DFT results

crystal & symmetry & system & measured & method & remark & result \\
\hline
CsTcH$_{8}$ & C2/m, no. 12 & - & - & r2SCAN & - & density 2.60 g/cm³; cohesive energy 2.68 eV/atom \\
Co$_{2}$NiPt & I$\bar{4}$, no. 82 & - & - & r2SCAN & - & formation energy 0.0 eV per atom \\
CsVMoCl6 & P3m1 & - & - & r²SCAN+U+rVV10 & - & formation energy -1.6 eV per atom \\
SrCaZn$_{2}$Pb$_{2}$ & P3m1, no. 156 & - & - & r2SCAN & - & magnetic moment 0.0 μB per atom \\
YMn2Ir4Si2 & I4/mmm & - & - & r2SCAN & - & theoretical band gap 0.0 eV \\
KPF6 & R-3 & - & - & AFQMC on cohesion (with the RPA's size correction) & - & cohesive energy by AFQMC 4.17 eV per atom; share of the cohesive energy that comes from correlation 33 % \\
Hf$_{4}$TaNb$_{3}$O$_{18}$ & P1, no. 1 & treated as non-magnetic & - & r²SCAN+rVV10 & - & formation energy -3.4 eV per atom \\
Rb$_{3}$K$_{7}$S$_{5}$ & C2, no. 5 & - & - & r2SCAN & - & magnetic moment 0.0 μB per atom \\
ZnAl$_{2}$Se$_{4}$ & I$\bar{4}$, no. 82 & - & - & HSEsol & - & magnetic moment 0.0 μB per atom \\
RbCdAs & P4/nmm, no. 129 & - & - & a learned potential & - & height above the crystal of the lowest other structure that a search finds, as a learned potential, and not DFT, relaxes both 34 meV per atom \\
Hg$_{2}$As$_{3}$Br & C2/c, no. 15 & - & - & r²SCAN+D3 & - & magnetic moment 0.0 μB per atom \\
NaPd$_{2}$H$_{2}$ & P$\bar{3}$m1, no. 164 & - & - & r2SCAN & - & energy above competing phases 40 meV/atom; states at Fermi level 0.20 per eV per atom \\
CrMn$_{3}$B$_{2}$ & Fmm2, no. 42 & - & - & r2SCAN & - & density 7.23 g/cm³; energy above competing phases 75 meV/atom; cohesive energy 4.50 eV/atom; states at Fermi level 0.54 per eV per atom \\
tetragonal BaNi$_{2}$As$_{2}$ & - & - & - & r2SCAN & - & density 6.68 g/cm³; energy above competing phases -7 meV/atom; cohesive energy 4.16 eV/atom; states at Fermi level 0.70 per eV per atom \\
Rb$_{2}$KAg$_{2}$Cl$_{5}$ & Immm, no. 71 & - & - & r²SCAN+rVV10 & - & density 3.48 g/cm³; energy above competing phases 29 meV/atom; cohesive energy 3.16 eV/atom \\
Ba4Sr2Ta2O11 & I4/m & - & - & HSE06 & - & theoretical band gap 3.5 eV \\
Ra$_{2}$MnCl$_{6}$ & P$\bar{3}$m1, no. 164 & - & - & r²SCAN+U & - & theoretical least direct gap 4.41 eV \\
CuCo$_{4}$FeS$_{6}$ & C222, no. 21 & - & - & r2SCAN & - & density 4.24 g/cm³; energy above competing phases 12 meV/atom; cohesive energy 4.27 eV/atom \\
RbCu$_{3}$O$_{2}$ & P$\bar{3}$m1, no. 164 & - & - & r2SCAN & - & theoretical gap's slope with the logarithm of the volume -0.72 eV; gap's slope with pressure 38.4 meV per GPa; theoretical least direct gap's slope with the logarithm of the volume -0.98 eV \\
NaSnN & P6$_{3}$mc, no. 186 & - & - & r2SCAN & the crystal is unstable & energy given off on taking up O2 7.81 eV per molecule \\
KBaTa2S6 & P-3m1 & - & - & PBEsol & - & formation energy -1.4 eV per atom \\
MoF$_{3}$ & R$\bar{3}$c, no. 167 & - & density 4.64 g/cm³ & r2SCAN & - & density 4.47 g/cm³; cohesive energy 4.66 eV/atom \\
CoAl2O4 & Fd-3m & - & - & r2SCAN & - & bulk modulus 212 GPa \\
chalcopyrite AgAlSe2 & I-42d & - & - & r²SCAN+rVV10 & - & bulk modulus 62 GPa \\